First-principles data

| Compound | Space group | System | Method | Remark | Result | experimental value |
|---|---|---|---|---|---|---|
| tetragonal Ag5SnSb | P4/mmm | with the lattice vectors of Pt5SnSb | PBEsol | - | density of states within about 0.2 eV of the Fermi level 0.277 states/eV per atom | - |
| tetragonal Fe4CoNi3 | P4mm | - | MACE-MPA-0 (machine-learned potential) | - | shear modulus (Hill average) 58.07 GPa; Young's modulus (Hill average) 156.9 GPa; elastic constant C11 315.0 GPa; elastic constant C12 56.40 GPa; elastic constant C13 143.9 GPa; elastic constant C33 263.0 GPa | - |
| hexagonal GdRh3Pd2 | P6322 | - | PBE+U | - | lattice constant a 4.952 Å; lattice constant c 9.255 Å | - |
| monoclinic ZrTi2PdSi4 | Pm | ε_biax = +0.8% in the (010) plane | PBEsol | - | volume 15.3 Å³/atom | - |
| VCrO2 | R-3m | - | PBEsol | not the ground state | density 5.548 g/cm³; mean distance to the nearest neighbour 1.918 Å; lattice constant a 2.748 Å; lattice constant c 18.52 Å; mean distance from the Cr site to its 2 nearest neighbours 1.896 Å | - |
| monoclinic NaPbCoH6 | Cm | - | HSE06 | doubtful | mean electron mass 0.66 m_e | - |
| monoclinic C10H12N2 | P21/c | pressurized to 2 GPa | evGW@r²SCAN | - | computed smallest direct gap 6.640 eV | - |
| trigonal MgGeZnSe3 | P3m1 | pressurized to 1.5 GPa | PBEsol | - | computed band gap 0.00 eV | - |
| tetragonal WPd2Ag | P4/mmm | pressurized to 16 GPa | r2SCAN | - | computed band gap 0.00 eV | - |
| tetragonal Ta2NbMo5 | I4/mmm | - | PBEsol | - | volume 16.1 Å³/atom | - |
| trigonal HfSnSe4 | P-3m1 | under biaxial strain of +2% in the (0001) plane, other dimensions fixed | optB88-vdW | without LO-TO splitting | top optical phonon 237 cm-1 | - |
| monoclinic CuSnO2 | C2/m | ε_biax = -3% in the (010) plane | r²SCAN+D3(BJ) | - | net moment 0.00 μB/atom | - |
| cubic Mn2OsSi | F-43m | with the lattice vectors of Mn2FeSi | PBEsol | - | mean distance to the nearest neighbour 2.404 Å; mean distance from the Os site to its 8 nearest neighbours 2.404 Å | - |
| tetragonal FeAlGe | I4mm | - | r²SCAN+SOC | - | density of states within about 0.2 eV of the Fermi level 0.182 states/eV per atom; largest spin moment on one atom 1.295 μB; largest orbital moment on one atom, in size 0.022 μB | - |
| hexagonal Hf3Pd2In3 | P-62m | - | TM | doubtful: it includes the strain energy of another functional's geometry | energy of formation -0.48 eV/atom | - |
| hexagonal Ti6Ga2P | P-62m | - | PET-OMat-S (machine-learned potential) | - | lowest optical phonon at the zone centre (negative if imaginary) 129.5 cm⁻¹ | - |
| triclinic CuMoSe4 | P-1 | P-1-type order, 67% pairs of dissimilar atoms | HSE06 | doubtful: it includes the strain energy of another functional's geometry | energy of formation -0.13 eV/atom | - |
| tetragonal Sr2LuRuO6 | P4/mmm | - | SevenNet-0 (machine-learned potential) | not the ground state | energy of formation -2.36 eV/atom | - |
| orthorhombic Fe7Ni | Pmmm | ε_biax = +1% in the (100) plane | PBEsol | - | computed band gap 0.00 eV | - |
| monoclinic HfZrTiSnS8 | P2/m | - | r²SCAN+rVV10 | - | median energy of the optical transitions 4.069 eV | - |
| tetragonal La2Ni4GaSi3 | P-4m2 | - | WC | - | density of states within about 0.2 eV of the Fermi level 0.725 states/eV per atom | - |
| orthorhombic HMnOBr | Pmc21 | with the lattice vectors of HMnOCl | evGW@r²SCAN | - | computed band gap 5.20 eV | - |
| cubic xenon | Im-3m | - | GW (G0W0 from HSE06) | - | computed smallest direct gap 9.889 eV; median energy of the optical transitions 13.74 eV | Xe (solid, Fm-3m): band gap 9.3 eV (55 K) |
| monoclinic C5H4N2O2 | P21/m | -1% [010] uniaxial strain | rVV10 | - | energy relative to the unstrained cell 0.078 meV/atom; uniaxial stress, positive in tension -0.256 GPa | - |
| La3RhTe2 | I4/mmm | - | PET-OMat-S (machine-learned potential) | - | energy of formation -1.26 eV/atom | - |
| FeCu4S5 | I-4 | - | r2SCAN | - | volume 17.5 Å³/atom | - |
| Sr2MgCl6 | C2/m | - | SOGGA | doubtful | hole mass (harmonic mean over directions) 2.168 m_e | - |
| tetragonal BeNa2GeS4 | I-4 | with the lattice vectors of BeAg2GeS4 | HSE06 | - | computed smallest direct gap 4.515 eV; median energy of the optical transitions 8.102 eV | - |
| Fe5GaSn2 | I4/mmm | - | PBEsol | doubtful | magnetocrystalline anisotropy (positive for an easy axis) -0.160 meV/atom; magnetocrystalline anisotropy per volume (positive for an easy axis) -1.952 MJ/m³ | - |
| tetragonal Ni2AuZn | P4/mmm | - | PBEsol | - | density of states within about 0.2 eV of the Fermi level 0.964 states/eV per atom; mean Fermi velocity 2.687 10⁵ m/s; spin polarisation near the Fermi level -41.29 %; largest spin moment on one atom 0.240 μB | - |
| Sr2Zn2GeSn | P-6m2 | - | HSE12s | - | bulk modulus 43 GPa | - |
| Ta6MoW4Ir | Imm2 | - | SevenNet-l3i5 (machine-learned potential) | - | energy of formation -0.23 eV/atom | - |